Relaxed structures from a DFT study of Y on Ga's site at the threading screw (c-type) dislocation in GaN (P63mc)

They can include metastable forms and reference structures, such as a clean host or a free molecule. Learned potentials proposed many of the starting structures, and made any amorphous part.

The defect in the dipole's cell (Ga335N336Y), relaxed in r2SCAN:
672
Lattice="17.5781 -19.2567 2.5678 20.6375 19.2567 -2.5087 0 0 10.3674" pbc="T T T"
N 16.972 10.519 -1.32
N 23.302 10.588 -1.317
N 15.399 13.268 -1.348
N 24.891 13.345 -1.298
N 20.137 10.552 -1.239
N 18.546 13.308 -1.162
N 21.715 13.335 -1.153
N 23.285 16.101 -0.982
Ga 13.751 8.682 -0.898
Ga 26.515 8.756 -0.925
N 20.109 16.087 -0.921
Ga 15.355 11.423 -0.766
Ga 15.35 5.938 -0.654
Ga 24.883 6.057 -0.725
Ga 16.946 8.688 -0.673
Ga 23.313 8.756 -0.688
Ga 24.92 11.492 -0.747
Ga 20.135 8.715 -0.603
Ga 18.537 11.453 -0.601
Ga 21.723 11.482 -0.597
Ga 18.548 5.954 -0.517
Ga 21.734 5.976 -0.54
Ga 16.941 14.195 -0.526
Ga 23.316 14.23 -0.506
Ga 20.123 14.216 -0.439
Ga 16.967 3.205 -0.334
Ga 20.165 3.217 -0.3
N 4.242 3.236 -0.24
Ga 18.516 16.955 -0.2
Ga 21.698 16.968 -0.207
Ga 12.205 0.461 0.019
Ga 15.401 0.465 -0.013
Ga 18.598 0.467 -0.007
Ga 21.798 0.48 -0.009
N 32.821 3.237 0.002
N 7.493 3.224 0.067
N 9.265 0.387 0.237
Ga 2.624 2.287 0.243
Ga 23.409 -2.258 0.383
Ga 5.823 2.284 0.362
Ga 34.447 2.267 0.405
N 31.238 5.985 0.445
Ga 13.834 -2.279 0.477
N 29.599 3.209 0.54
N 9.052 5.939 0.515
N 28.298 -3.157 0.569
Ga 31.265 2.248 0.633
Ga 26.591 -2.247 0.674
N 10.62 8.69 0.717
N 29.656 8.746 0.702
Ga 24.983 -5.025 0.814
N 8.949 -3.133 0.77
N 10.742 3.206 0.814
Ga 32.87 5.029 0.834
N 29.793 -5.974 0.862
N 7.428 -5.906 0.907
Ga 12.248 -5.012 0.9
Ga 10.637 -2.236 0.933
Ga 9.051 2.381 0.878
Ga 7.391 5.024 0.884
N 28.065 5.977 0.855
N 12.224 5.934 0.982
N 26.483 8.743 1.031
Ga 10.654 -7.751 1.125
Ga 26.566 -7.799 1.11
N 13.795 8.683 1.058
Ga 28.153 -5.017 1.239
N 31.417 -3.229 1.241
N 26.543 3.145 1.238
Ga 29.702 5.018 1.245
N 24.906 5.959 1.227
Ga 8.984 7.766 1.167
N 15.394 11.422 1.186
N 24.894 11.506 1.209
N 5.809 -3.153 1.314
N 15.378 5.911 1.302
N 16.968 8.676 1.281
N 23.31 8.729 1.265
Ga 9.063 -4.972 1.353
N 13.808 3.13 1.438
Ga 10.584 5.015 1.401
N 18.56 5.925 1.438
N 21.737 5.944 1.415
N 20.139 8.705 1.351
N 18.551 11.462 1.353
N 21.72 11.486 1.357
N 16.971 14.22 1.429
N 23.301 14.259 1.449
Ga 7.476 -7.752 1.478
Ga 29.737 -7.814 1.485
Ga 28.114 7.811 1.497
N 20.13 14.239 1.515
N 34.523 -3.184 1.574
N 16.985 3.158 1.623
N 23.356 3.169 1.554
Ga 12.165 7.773 1.554
Ga 31.356 -5.103 1.746
N 7.161 -0.363 1.666
Ga 28.147 2.106 1.666
N 20.172 3.17 1.656
Ga 26.549 5.047 1.736
Ga 13.759 10.517 1.677
Ga 26.52 10.575 1.691
N 21.702 17.004 1.747
Ga 5.873 -5.02 1.777
N 4.157 -0.385 1.813
N 28.326 0.144 1.788
Ga 24.932 7.816 1.811
N 18.536 16.993 1.754
Ga 29.826 -2.446 1.879
Ga 7.394 -2.245 1.887
N 1.013 -0.407 1.872
N 32.884 -0.405 1.949
N 15.427 0.391 1.943
N 18.61 0.412 1.949
N 21.811 0.413 1.949
N 25.055 0.356 1.911
Ga 13.757 5.019 1.873
Ga 15.351 7.77 1.85
Ga 16.957 10.512 1.913
Ga 23.332 10.566 1.914
Ga 15.378 13.23 1.892
Ga 24.925 13.326 1.93
N 36.056 -0.414 1.958
N 12.259 0.288 1.974
Ga 23.35 5.049 2.035
Ga 18.551 7.781 1.996
Ga 21.742 7.801 1.981
Ga 20.141 10.544 1.992
Ga 12.234 2.216 2.055
Ga 16.959 5.033 2.093
Ga 20.157 5.043 2.142
Ga 18.542 13.283 2.069
Ga 21.729 13.306 2.077
Ga 4.243 -2.274 2.192
Ga 32.931 -2.312 2.242
N 29.624 -0.425 2.19
Ga 24.962 2.272 2.187
N 2.611 2.351 2.2
Ga 23.315 16.062 2.245
N 15.39 -16.029 2.32
N 18.601 -16.026 2.263
N 17.027 -2.337 2.273
N 20.22 -2.331 2.256
N 23.423 -2.34 2.341
Ga 8.806 0.343 2.315
Ga 15.391 2.283 2.313
N 5.8 2.381 2.311
Ga 20.121 16.044 2.308
N 13.844 -2.359 2.429
Ga 18.58 2.294 2.382
Ga 21.774 2.3 2.362
N 34.428 2.332 2.368
N 16.998 -13.289 2.506
N 20.207 -13.289 2.519
N 18.619 -5.071 2.484
N 21.816 -5.07 2.541
N 13.792 -13.28 2.644
N 18.607 -10.55 2.609
N 17.014 -7.81 2.628
N 20.214 -7.811 2.622
N 15.425 -5.075 2.579
Ga 2.592 0.462 2.602
Ga 5.712 0.475 2.591
N 31.21 2.394 2.624
N 23.422 -13.298 2.702
N 21.813 -10.554 2.694
N 15.405 -10.546 2.678
N 26.647 -2.404 2.656
Ga 13.855 -0.458 2.749
Ga 17.022 -0.454 2.692
Ga 20.208 -0.448 2.687
Ga 23.413 -0.444 2.701
Ga 34.475 0.435 2.741
Ga 37.645 0.452 2.691
Ga 17.005 -16.974 2.819
N 13.817 -7.806 2.786
N 23.412 -7.815 2.771
N 25.008 -5.077 2.766
Ga 26.646 -0.482 2.772
Ga 31.378 0.519 2.758
N 8.963 2.27 2.834
N 7.419 5.055 2.837
N 32.842 5.074 2.792
N 25.015 -10.564 2.933
N 12.205 -10.522 2.893
N 12.236 -5.083 2.852
N 10.682 -2.417 2.893
Ga 18.624 -3.201 2.974
Ga 21.809 -3.195 3.014
Ga 4.195 3.209 2.986
Ga 15.411 -14.225 3.127
Ga 18.6 -14.224 3.068
N 10.611 -7.759 3.082
N 26.602 -7.819 3.065
Ga 15.451 -3.206 3.062
Ga 10.723 -0.531 3.105
N 9.029 7.757 3.124
Ga 21.788 -14.226 3.157
Ga 17.012 -11.471 3.237
Ga 20.197 -11.471 3.247
Ga 17.031 -5.959 3.201
Ga 20.21 -5.955 3.186
N 28.207 -5.09 3.197
Ga 24.989 -3.195 3.213
Ga 32.852 3.196 3.229
N 29.631 5.045 3.205
Ga 15.431 -8.715 3.336
Ga 18.612 -8.715 3.259
Ga 21.793 -8.717 3.334
Ga 23.385 -5.959 3.328
N 9.009 -4.982 3.314
Ga 7.374 3.174 3.28
Ga 13.827 -11.463 3.376
Ga 23.38 -11.478 3.415
N 29.787 -7.818 3.441
N 7.431 -7.742 3.436
Ga 13.857 -5.966 3.377
Ga 12.306 -3.234 3.359
N 10.627 4.965 3.362
N 12.204 7.743 3.511
N 28.066 7.807 3.455
Ga 12.241 -8.692 3.557
Ga 24.97 -8.728 3.559
Ga 26.551 -5.978 3.64
N 13.79 10.517 3.632
N 26.484 10.577 3.647
Ga 10.65 -11.451 3.654
Ga 10.656 -5.923 3.715
N 31.424 -5.117 3.696
N 5.84 -4.972 3.736
N 29.919 -2.549 3.742
N 27.949 2.23 3.685
N 26.453 5.058 3.679
Ga 8.977 5.915 3.739
Ga 31.283 5.957 3.655
Ga 28.147 -3.292 3.838
N 7.425 -2.166 3.846
Ga 29.624 3.202 3.766
N 13.799 4.98 3.83
N 15.379 7.756 3.805
N 24.891 7.816 3.762
N 15.37 13.293 3.843
Ga 9.062 -8.683 3.878
Ga 28.149 -8.732 3.9
N 18.555 7.775 3.948
N 21.724 7.795 3.934
Ga 10.571 8.684 3.944
Ga 29.699 8.73 3.928
N 16.965 10.529 3.865
N 20.135 10.554 3.945
N 23.308 10.573 3.867
N 24.89 13.339 3.886
Ga 9.079 -3.157 3.975
N 12.244 2.174 3.999
Ga 10.566 3.13 4.005
N 16.971 5.007 4.047
N 23.304 5.032 3.988
N 18.536 13.316 4.024
N 21.713 13.332 4.031
Ga 29.753 -5.994 4.09
Ga 7.476 -5.92 4.134
N 4.247 -2.229 4.148
N 24.845 2.243 4.133
N 20.143 5.022 4.095
Ga 28.102 5.976 4.091
N 32.974 -2.277 4.189
Ga 12.155 5.921 4.209
N 23.281 16.1 4.202
Ga 29.772 -0.718 4.329
N 15.389 2.244 4.266
N 18.565 2.26 4.336
N 21.728 2.267 4.316
Ga 13.751 8.685 4.286
Ga 26.518 8.738 4.259
N 20.099 16.09 4.264
Ga 26.466 3.256 4.405
Ga 24.914 5.997 4.447
Ga 15.345 11.44 4.417
Ga 24.921 11.485 4.437
Ga 31.429 -3.364 4.539
Ga 5.891 -3.169 4.538
N 5.842 0.534 4.523
Ga 15.349 5.941 4.529
Ga 16.944 8.694 4.51
Ga 23.325 8.736 4.492
N 16.986 -0.491 4.647
N 20.168 -0.487 4.642
N 2.633 0.501 4.555
N 37.657 0.49 4.646
Ga 21.737 5.975 4.643
Ga 20.136 8.716 4.581
Ga 18.533 11.459 4.583
Ga 21.726 11.476 4.586
N 13.783 -0.507 4.705
N 23.321 -0.496 4.656
N 26.418 -0.505 4.731
N 31.322 0.431 4.716
N 34.475 0.475 4.698
Ga 13.748 3.193 4.66
Ga 18.547 5.957 4.666
Ga 16.924 14.21 4.656
Ga 20.118 14.217 4.745
Ga 23.314 14.228 4.678
N 16.994 -16.919 4.776
Ga 34.523 -3.233 4.808
Ga 16.961 3.207 4.849
Ga 23.331 3.234 4.786
N 18.604 -3.229 4.929
Ga 7.503 -0.401 4.904
Ga 27.987 0.539 4.939
N 4.242 3.236 4.943
Ga 20.151 3.22 4.884
N 18.597 -14.177 5.022
N 15.398 -3.228 5.019
N 21.804 -3.231 4.971
Ga 4.249 -0.447 5.047
Ga 18.498 16.961 4.986
Ga 21.691 16.968 4.977
N 15.397 -14.183 5.082
N 21.795 -14.17 5.11
N 20.213 -5.969 5.14
Ga 1.045 -0.459 5.101
N 10.466 -0.404 5.088
Ga 24.883 0.501 5.131
N 17.002 -11.444 5.191
N 20.204 -11.443 5.2
N 18.609 -8.706 5.212
N 17.008 -5.966 5.155
N 24.998 -3.242 5.17
Ga 32.884 -0.503 5.192
Ga 36.074 -0.475 5.191
Ga 12.202 0.461 5.203
Ga 15.393 0.465 5.171
Ga 18.579 0.468 5.177
Ga 21.75 0.477 5.172
N 32.801 3.211 5.191
N 13.802 -11.44 5.332
N 15.405 -8.702 5.29
N 21.811 -8.714 5.288
N 13.799 -5.955 5.333
N 23.414 -5.979 5.285
N 12.17 -3.199 5.322
N 7.492 3.224 5.251
N 23.406 -11.458 5.369
N 9.263 0.386 5.42
Ga 2.624 2.287 5.427
Ga 15.402 -16.06 5.545
Ga 18.591 -16.052 5.491
N 12.2 -8.689 5.512
N 25.011 -8.733 5.515
Ga 17.013 -2.283 5.502
Ga 20.198 -2.281 5.484
Ga 5.823 2.284 5.546
N 10.608 -11.446 5.608
N 26.609 -5.982 5.599
Ga 23.374 -2.271 5.569
Ga 34.448 2.265 5.59
N 31.245 6.001 5.611
Ga 17.004 -13.304 5.735
Ga 20.187 -13.3 5.748
N 10.591 -5.923 5.675
Ga 18.613 -5.036 5.714
Ga 13.83 -2.28 5.661
N 29.628 3.265 5.717
N 9.051 5.939 5.698
Ga 18.603 -10.547 5.839
N 9.018 -8.685 5.834
Ga 15.43 -5.034 5.81
Ga 21.795 -5.036 5.77
N 28.204 -3.212 5.768
Ga 26.531 -2.268 5.832
Ga 13.824 -13.3 5.872
Ga 23.372 -13.31 5.929
Ga 21.788 -10.552 5.923
Ga 15.421 -10.545 5.908
N 28.195 -8.741 5.857
Ga 17.018 -7.791 5.859
Ga 20.202 -7.792 5.852
Ga 31.258 2.219 5.854
N 10.618 8.69 5.9
N 29.654 8.748 5.885
Ga 13.835 -7.783 6.016
Ga 23.385 -7.8 6
N 29.785 -5.969 6.046
Ga 24.97 -5.038 5.993
N 8.947 -3.137 5.955
N 10.741 3.206 5.997
Ga 32.866 5.025 6.014
N 28.051 5.985 6.047
Ga 12.238 -10.534 6.118
N 7.427 -5.913 6.09
Ga 12.245 -5.016 6.084
Ga 10.635 -2.239 6.118
Ga 9.05 2.381 6.062
Ga 7.39 5.023 6.067
Ga 24.974 -10.569 6.161
N 12.223 5.934 6.165
N 13.793 8.685 6.242
N 26.477 8.752 6.213
Ga 10.649 -7.76 6.308
Ga 26.559 -7.806 6.292
N 26.398 3.242 6.336
Ga 28.134 -5.037 6.428
N 31.363 -3.176 6.447
Ga 29.728 5.088 6.426
N 24.875 5.995 6.398
Ga 8.983 7.765 6.35
N 23.298 8.743 6.444
N 15.389 11.43 6.369
N 24.891 11.51 6.392
Ga 9.061 -4.976 6.537
N 5.808 -3.155 6.498
N 15.375 5.912 6.486
N 16.964 8.68 6.464
N 20.133 8.711 6.534
N 18.547 11.466 6.536
N 21.714 11.492 6.539
N 13.806 3.131 6.622
Ga 10.583 5.014 6.584
N 18.554 5.929 6.621
N 21.725 5.954 6.597
N 16.965 14.226 6.609
N 23.299 14.261 6.632
Ga 7.474 -7.76 6.661
Ga 29.737 -7.809 6.667
Ga 28.121 2.508 6.733
N 23.327 3.189 6.746
Ga 12.164 7.773 6.737
Ga 28.108 7.824 6.682
N 20.126 14.242 6.698
N 34.496 -3.163 6.765
N 7.159 -0.364 6.85
N 16.979 3.16 6.807
N 20.158 3.176 6.84
Ga 31.316 -5.05 6.945
Ga 29.698 -2.196 6.852
Ga 26.497 5.09 6.918
Ga 13.757 10.52 6.86
Ga 26.518 10.582 6.875
N 18.523 16.994 6.939
N 21.698 17.005 6.931
Ga 5.872 -5.023 6.961
N 4.154 -0.386 6.998
N 28.189 0.461 7.015
Ga 15.35 7.772 7.034
Ga 24.918 7.837 6.991
Ga 7.392 -2.247 7.071
N 1.003 -0.406 7.057
N 36.029 -0.408 7.148
N 15.422 0.392 7.127
N 18.599 0.415 7.134
N 21.78 0.42 7.132
N 24.957 0.415 7.099
Ga 13.755 5.019 7.056
Ga 16.952 10.517 7.094
Ga 23.326 10.575 7.096
Ga 15.369 13.242 7.067
Ga 24.923 13.329 7.114
N 32.778 -0.361 7.165
N 12.256 0.289 7.158
Ga 12.233 2.217 7.238
Ga 23.337 5.067 7.219
Ga 18.547 7.785 7.179
Ga 21.737 7.809 7.165
Ga 20.137 10.548 7.174
Ga 16.955 5.035 7.277
Ga 20.15 5.048 7.326
Ga 18.536 13.288 7.251
Ga 21.726 13.31 7.259
N 18.601 -16.025 7.447
Ga 4.24 -2.276 7.376
N 20.211 -2.328 7.44
Ga 32.873 -2.283 7.424
N 29.41 -0.279 7.355
Ga 24.947 2.327 7.383
N 2.61 2.351 7.383
Ga 23.312 16.063 7.428
N 15.388 -16.03 7.502
N 17.023 -2.336 7.457
N 23.405 -2.325 7.53
Ga 8.803 0.342 7.498
Ga 15.388 2.284 7.497
Ga 21.759 2.307 7.544
N 34.428 2.342 7.547
N 5.799 2.38 7.495
Ga 20.113 16.046 7.49
N 13.842 -2.359 7.613
Ga 18.573 2.296 7.567
N 16.997 -13.29 7.69
N 20.207 -13.289 7.703
N 18.617 -5.071 7.668
N 21.811 -5.068 7.726
N 13.789 -13.287 7.829
N 18.607 -10.551 7.793
N 17.013 -7.811 7.812
N 20.213 -7.811 7.806
N 15.424 -5.075 7.763
N 26.605 -2.369 7.8
Ga 2.587 0.462 7.785
Ga 5.71 0.474 7.774
N 31.203 2.399 7.836
N 23.421 -13.298 7.886
N 21.812 -10.554 7.878
N 15.404 -10.548 7.862
Ga 13.853 -0.458 7.933
Ga 17.016 -0.453 7.877
Ga 26.511 -0.47 7.913
Ga 20.194 -0.446 7.875
Ga 23.373 -0.428 7.9
Ga 34.418 0.443 7.916
Ga 37.629 0.453 7.875
Ga 17.005 -16.974 8.003
N 13.818 -7.805 7.969
N 23.41 -7.813 7.956
N 12.235 -5.083 8.036
N 25.001 -5.068 7.951
N 8.963 2.269 8.018
N 7.419 5.055 8.021
N 32.848 5.084 7.97
N 25.013 -10.565 8.117
N 12.208 -10.518 8.072
N 10.68 -2.417 8.077
Ga 31.146 0.492 8.057
N 26.595 -7.821 8.249
Ga 15.449 -3.206 8.246
Ga 18.62 -3.201 8.158
Ga 21.8 -3.193 8.199
Ga 4.195 3.209 8.17
Ga 15.411 -14.227 8.311
Ga 18.6 -14.224 8.251
Ga 21.787 -14.226 8.341
N 10.61 -7.758 8.265
Ga 10.721 -0.531 8.289
N 9.029 7.757 8.308
Ga 17.012 -11.472 8.421
Ga 20.197 -11.471 8.431
Ga 18.612 -8.715 8.442
Ga 17.03 -5.96 8.385
Ga 20.207 -5.955 8.37
N 28.182 -5.11 8.387
Ga 24.978 -3.186 8.393
Ga 32.859 3.198 8.408
N 29.689 5.181 8.377
Ga 15.43 -8.716 8.52
Ga 21.792 -8.716 8.518
Ga 23.381 -5.956 8.511
N 9.008 -4.981 8.498
Ga 12.305 -3.234 8.543
Ga 7.374 3.174 8.463
N 10.627 4.964 8.546
Ga 13.826 -11.464 8.56
Ga 23.379 -11.479 8.599
N 29.784 -7.818 8.623
N 7.429 -7.74 8.618
Ga 13.857 -5.965 8.56
N 27.942 2.875 8.581
N 28.068 7.848 8.636
Ga 12.242 -8.688 8.738
Ga 24.966 -8.73 8.743
N 29.86 -2.488 8.743
N 12.204 7.742 8.695
Ga 10.657 -11.437 8.833
Ga 26.535 -5.982 8.83
N 13.791 10.514 8.816
N 26.484 10.592 8.831
Ga 10.655 -5.922 8.899
N 31.407 -5.104 8.889
N 5.839 -4.971 8.919
Ga 28.171 -3.287 8.914
N 26.411 5.184 8.872
Ga 8.978 5.915 8.922
Ga 31.331 6.021 8.855
N 24.874 7.861 8.945
N 7.425 -2.166 9.03
Ga 29.739 3.371 8.953
N 13.8 4.979 9.014
N 15.379 7.754 8.989
Ga 9.061 -8.679 9.061
Ga 28.146 -8.732 9.081
N 18.556 7.771 9.132
N 21.723 7.798 9.119
Ga 10.571 8.683 9.128
Ga 29.707 8.75 9.112
Ga 9.078 -3.157 9.159
N 12.247 2.175 9.184
Ga 10.567 3.13 9.19
N 16.973 5.005 9.231
N 23.305 5.043 9.175
Ga 29.744 -5.995 9.271
Ga 7.475 -5.918 9.318
N 4.245 -2.229 9.332
Ga 28.145 1.171 9.252
N 24.926 2.295 9.341
N 20.144 5.02 9.279
Ga 28.108 6.021 9.264
N 32.944 -2.269 9.375
Ga 12.156 5.92 9.393
N 15.393 2.244 9.451
N 18.575 2.26 9.521
N 21.751 2.269 9.498
Ga 31.332 -3.308 9.635
Ga 5.89 -3.168 9.722
N 2.632 0.501 9.738
N 5.842 0.534 9.707
Ga 26.453 3.424 9.662
N 16.999 -0.489 9.832
N 20.201 -0.48 9.83
N 26.653 -0.423 9.844
N 37.654 0.49 9.829
Ga 13.752 3.192 9.845
N 13.788 -0.505 9.889
N 23.407 -0.464 9.855
N 34.47 0.485 9.87
N 16.992 -16.918 9.959
Ga 34.498 -3.229 9.982
N 31.281 0.477 10.014
Ga 23.352 3.235 9.966
N 18.616 -3.224 10.113
Ga 7.504 -0.4 10.088
N 18.599 -14.177 10.206
N 15.405 -3.225 10.202
N 21.83 -3.219 10.156
Y 29.402 -0.766 10.197
Ga 4.249 -0.447 10.23
N 15.402 -14.182 10.267
N 21.797 -14.17 10.294
N 17.014 -5.963 10.339
N 20.221 -5.963 10.325
Ga 1.042 -0.459 10.283
Ga 32.871 -0.487 10.342
N 10.469 -0.402 10.271
Ga 25.045 0.484 10.307
N 17.006 -11.442 10.374
N 20.207 -11.442 10.384
N 18.613 -8.703 10.396
N 25.051 -3.217 10.357
Ga 36.065 -0.471 10.365
N 13.808 -11.434 10.514
N 15.409 -8.698 10.474
N 21.816 -8.709 10.472
N 23.427 -5.968 10.468
N 13.804 -5.948 10.516
N 12.174 -3.195 10.506
N 23.408 -11.455 10.553
Ga 15.402 -16.061 10.73
Ga 18.591 -16.052 10.675
N 12.209 -8.672 10.694
N 25.016 -8.726 10.7
Ga 17.021 -2.281 10.686
Ga 20.214 -2.277 10.668
N 10.629 -11.401 10.788
N 26.625 -5.966 10.79
Ga 17.007 -13.303 10.919
Ga 20.189 -13.299 10.932
N 10.594 -5.916 10.858
Ga 18.619 -5.032 10.898
Ga 18.606 -10.545 11.023
N 9.022 -8.669 11.017
N 28.196 -8.742 11.039
Ga 17.022 -7.788 11.042
Ga 20.206 -7.788 11.036
Ga 15.435 -5.03 10.993
Ga 21.806 -5.028 10.955
Ga 13.832 -13.297 11.054
Ga 23.373 -13.309 11.113
Ga 15.426 -10.542 11.092
Ga 21.79 -10.549 11.107
Ga 13.842 -7.774 11.2
Ga 23.39 -7.794 11.185
Ga 24.976 -10.565 11.345
Ga 12.255 -10.51 11.304
